Simulation summary

SrNb₂V₂O₁₁ (space group Cc)
functional: r2SCAN, static, by perturbation theory
powder average of the second-order non-linear coefficient d at zero frequency: 1.45 pm/V
max. static d_eff (all polarizations parallel): 2.24 pm/V